compound, symmetry, case, method, remark, result
Ba3RhNbO7, #107, +1.2% biaxial strain in the (100) plane, DFT-PBEsol, doubtful, density of states within about 0.4 eV of the Fermi level 0.225 states/eV per atom
NiIrCo, #156, +1.5% shear strain between [0001] and [11-20], DFT-PBE, doubtful, density of states within about 0.4 eV of the Fermi level 1.370 states/eV per atom; largest spin moment on one atom 1.641 μB
Hf5ZrN6, P2/m, +2% biaxial strain in the (001) plane, DFT-PBE, -, density of states within about 0.4 eV of the Fermi level 0.294 states/eV per atom
HfNb2Mo3N6, P3m1, -, DFT-PBE, -, density of states within about 0.4 eV of the Fermi level 0.469 states/eV per atom
LuLa4Sc3Si4, #12, +1% uniaxial strain along [001], DFT-PBE, -, density of states within about 0.4 eV of the Fermi level 1.062 states/eV per atom
GaVTe4, #10, -, optB88-vdW, -, density of states within about 0.4 eV of the Fermi level 0.609 states/eV per atom; largest spin moment on one atom 1.076 μB
Ta2VC3, C2/c, +2.25% shear strain between [100] and [010], rSCAN, -, density of states within about 0.4 eV of the Fermi level 0.423 states/eV per atom
NbW2MoSi8, P2/m, -, DFT (r2SCAN), -, density of states within about 0.4 eV of the Fermi level 0.199 states/eV per atom